{"compound": "anatase TiO2", "space_group": "I41/amd", "method": "GGA-PBEsol", "remark": "the highest polar mode's", "zone-centre transverse optical phonon frequency [1/cm]": 418}
{"compound": "Cs2SO4", "space_group": "Pnma", "method": "HSE06+D3", "remark": "the highest polar mode's", "zone-centre transverse optical phonon frequency [1/cm]": 1169}
{"compound": "anti-ReO3 Cu3N", "method": "BLYP", "remark": "the highest polar mode's", "zone-centre transverse optical phonon frequency [1/cm]": 575}
{"compound": "NaI", "space_group": "Fm-3m", "observed": "zone-centre TO phonon 117 cm⁻¹ (infrared reflectivity oscillator fit)", "method": "vdW-DF-cx", "zone-centre transverse optical phonon frequency [1/cm]": 122}
{"compound": "cubic BaF2", "space_group": "Fm-3m", "observed": "zone-centre TO phonon 184 cm⁻¹ (fluorite, F1u mode, infrared)", "method": "r2SCAN-L", "zone-centre transverse optical phonon frequency [1/cm]": 183}
{"compound": "zinc-blende GaSb", "space_group": "F-43m", "observed": "zone-centre TO phonon 230.5 cm⁻¹ (zincblende, 4.2 K, infrared reflection or Raman)", "method": "GGA-PBEsol", "zone-centre transverse optical phonon frequency [1/cm]": 220}
{"compound": "zero-dimensional perovskite Cs4PbBr6", "space_group": "R-3c", "method": "r2SCANh", "remark": "the highest polar mode's", "zone-centre transverse optical phonon frequency [1/cm]": 103}
{"compound": "rock-salt RbCl", "space_group": "Fm-3m", "observed": "zone-centre TO phonon 116 cm⁻¹ (infrared reflectivity oscillator fit)", "method": "vdW-DF2", "zone-centre transverse optical phonon frequency [1/cm]": 121}
{"compound": "1T-PtS2", "space_group": "P-3m1", "method": "r2SCANh", "remark": "the highest polar mode's", "zone-centre transverse optical phonon frequency [1/cm]": 338}
{"compound": "β-MnS", "method": "r2SCANh", "zone-centre transverse optical phonon frequency [1/cm]": 283}
{"compound": "EuF2", "space_group": "Fm-3m", "observed": "zone-centre TO phonon 194 cm⁻¹ (fluorite, 298 K)", "method": "vdW-DF2", "zone-centre transverse optical phonon frequency [1/cm]": 169}
{"compound": "CuCrO2", "space_group": "R-3m", "method": "HSE06+D3", "remark": "the highest polar mode's", "zone-centre transverse optical phonon frequency [1/cm]": 717}